Calculated properties

| compound | case | functional | remark | result |
|---|---|---|---|---|
| monoclinic hafnium dioxide | nitrogen–niobium complex (NO–NbHf), charge +1, spin 1/2, on the O site with 3 Hf at a mean 2.08 Å, about C1 symmetry, nucleus: N with 1 Nb at 2.01 Å and 2 Hf at 2.17 to 2.23 Å, part of the defect and with the most spin | r²SCAN on HSE06 geometries | this charge is never the stable one; in a test radical the isotropic part was over 25% off the all-electron value | a_iso(¹⁴N) 42.6 MHz; nitrogen-14 anisotropic hyperfine parameter (A∥ − a)/2 35.8 MHz |
| amorphous indium-zinc oxide (1:5 In:Zn) | O atom (neighbours Zn at 1.93 Å (which has 4 O), Zn at 1.96 Å (4 O), Zn at 2.00 Å (4 O), In at 2.15 Å (5 O)), defect-free, quenched sample 3, 1 eV broadening, energy scale calibrated to ZnO's measured peak | r²SCAN with half a core hole | such values missed their lab check; a learned potential made the glass | O K-edge absorption onset at a cross section of 0.25 Mb 531.83 eV; center of gravity of the O K-edge absorption from 528 to 548 eV 538.91 eV; location of the 1st of 5 maxima in the O K-edge absorption cross-section 533.9 eV; O K-edge photoabsorption peak location (no. 2 of 5) 535.5 eV; O K-edge photoabsorption peak location (no. 3 of 5) 537.5 eV; O K-edge XANES peak energy (peak 4 of 5) 541.4 eV |
| α-cristobalite SiO2(101) surface with 4.9 single silanol groups per nm² | band of the Hf-O stretch of OH bonded to Hf (mixed with the Hf-O stretch of O bonded to Hf and Ti; Hf-O stretch of OH bonded to Hf and Ti; one mode per cell) at the reacting site after the step Hf-O-H* + TiCl4 → Hf-O-TiCl3* + HCl (earlier: HfCl4 binds at O-H and loses Cl as HCl, then H2O replaces the grafted group's Cl with OH, releasing HCl (three times)), 1.6 nm² cell | PBEsol | not checked against measurements; the product may have lower forms; less sure, as it couples to atoms that were held; rough, from few k-points | IR intensity per cell summed over both in-plane directions 230 km/mol |
| hafnium-doped wurtzite AlN (6.25% of the cation sites) with 2.08% compensating cation vacancies | (0001) film at -1% biaxial strain, one quasi-random Al44Hf3N48 cell, lowest unconstrained path found for polarization reversal in 48 formula units | r²SCAN+rVV10 | - | transition-state volume per cation 21.37 Å^3; c/a ratio at the transition state 1.645; calculated E_gap (at the transition state) 3.07 eV |
| bare Ge(100), with buckled dimers (p(2×2)) | C atom (bonded to 3 C) of intact adsorbed Pt(MeCp)Me3, coverage 0.78 per nm² | HSE06 ΔSCF on r²SCAN+rVV10 geometries | its lab check passed, but had no case like this; partly dissociated, with a bond stretched by over 18%; at best metastable, as a reacted form is lower; less sure, as electrons probably drifted into a level that the hole pulls down | C 1s BE (vs. E_vac of the adsorbate-free surface, one-point calibration to experiment) 289.35 eV |
| slab model of the monoclinic ZrO2 (111) surface (P21/c, free-standing, 6 cation layers) | bare, doped with 1 Al for Zr and 1 interstitial H per 49 Å² cell, dopants in the second cation layer | r²SCAN on r²SCAN+rVV10 geometries | the same calculation in r2SCAN+rVV10 missed its lab check | segregation energy relative to the film center (negative = favorable) -0.262 eV per Al |
| •Ga≡N3 defect near the Al2SiO5/GaN(0001) interface | 0.9 Å into the GaN from interface 1, the Ga face, (0001), of GaN against Al2SiO5, total charge 0, reaction: Ga-H + H′2 → Ga-H′ + HH′ | HSE06 | one path at one site in one model; not checked against measurements | forward energy barrier 0.94 eV; ETS − EFS 0.68 eV; EFS − EIS 0.26 eV |
| adsorbed Ni(CO)4 splitting into adsorbed Ni(CO)3 and adsorbed CO on the Si-terminated (111) facet of NiSi2, precovered with 2.6 N(CH3)2 nm⁻² | 1.15 nm² cell | harmonic transition-state theory on r²SCAN+rVV10//rev-vdW-DF2 | the same calculation in rev-vdW-DF2 missed its lab check on clean surfaces' barriers; may be too fast, as any rise to the separated fragments isn't counted | base-10 logarithm of the reaction probability per incident gas molecule at 300 °C, if not blocked by the layer -7.6 |
| interstitial H in non-crystalline In-Nb oxide of metal ratio In:Nb = 5:1 | - | HSE06 | a learned potential made the glass; probably too shallow; leaves out levels buried in the valence band | site-to-site standard deviation of the filled Kohn-Sham H level, q = -1 0.12 eV |
| amorphous indium-gallium oxide (2:1 In:Ga) | O atom (bonded to 3 In and 1 Ga; 3.26 Å from the defect) at an O vacancy (charge +2; the missing O was bonded to 2 In and 1 Ga; nearest metals Ga at 2.0 Å, In at 2.0 Å, In at 2.5 Å, In at 3.4 Å and In at 3.4 Å) | LAK on r²SCAN geometries | such values missed their lab check; a learned potential made the glass | ¹⁷O quadrupolar coupling constant C_Q 4.12 MHz |
| reaction Rh(CH2CHCHCH)(Cp)* → Rh(Cp)* + CH2CHCHCH* on Rh(100) | - | harmonic transition-state theory on optB88-vdW//rev-vdW-DF2 | the same calculation in rev-vdW-DF2 missed its lab check on barriers; an adsorbate's ring lies on the surface, and has nearly left its metal; the barrier may be too low, as DFT didn't follow the whole path | log10 of the forward rate constant in s⁻¹ at 200 °C 3.8; log10 of the forward rate constant in s⁻¹ at 300 °C 5.5; log10 of the forward rate constant in s⁻¹ at 400 °C 6.7 |
| transition state for diffusion of N into the Si/Ti-terminated C54-TiSi2(131) surface | axes a < b < c, the most weakly bound atom of an adsorbed layer of 9.5 N atoms/nm² (7 per cell), with the others left on the surface, between its most stable site on the surface and that up to 2.15 Å deep | rev-vdW-DF2 | the layer reconstructs the surface, and other reconstructions may be lower | maximum host displacement Δr_max due to all N atoms in the cell 0.97 Å; total host strain energy E_strain from all N atoms in the cell 2.59 eV |
| SiO2/GaN system (polar GaN orientations) | Ga atom (bonded to 3 N at 1.87 to 1.89 Å; 3.2 Å from the defect's centre; 1.1 Å into the GaN from the interface at the Ga face (0001) of GaN) at an O vacancy with added H (charge +1; 0.9 Å into the amorphous SiO2 from the interface at the Ga face (0001) of GaN) in a stack | HSE06 | one small model of the interface | Ga IAO charge (ground state) 0.95 e |
| alpha-gallium(III) nitride | boron–iron complex (BGa–FeGa), charge 0, C1 symmetry, atom: the defect's B, with 4 N as neighbours | r2SCAN | - | maximum eigenvalue of the atom's 3×3 on-site Hessian block (all other atoms frozen) 15.9 eV/Å²; on-site IFC (intermediate axis, other atoms fixed) 15.6 eV/Å²; on-site force constant along the softest direction (all other atoms fixed) 14.9 eV/Å² |
| Co-site Ta at the Si-terminated CoSi2(111)–BLG coincidence interface | substituting for Co 1.8 Å from the interface plane, one solute atom per 1.10 nm², matched at 3:7 surface cells, rotated by 10.9°, graphene strained by 0.1% and 0.1% | r²SCAN+rVV10 | not checked against measurements; an idealized interface, with no sites tried inside the graphene; a lower, rearranged form isn't counted | segregation energy from its most stable form, off the lattice sites beside an empty Co site, in bulk CoSi2 (negative if bound) -0.72 eV |
| bare Ru(0001) | Zn atom (bonded to 2 C, and to 2 Ru of the surface) of intact adsorbed ZnMe2, coverage 0.99 per nm² | RPBE ΔSCF on r²SCAN+rVV10 geometries | not checked against measurements; at best metastable, as a reacted form is lower | core-level Zn 2p3/2 binding-energy shift (relative to Zn bonded to 2 C in gaseous ZnMe2, after adding the adsorbate-free surface's work function) -2.29 eV |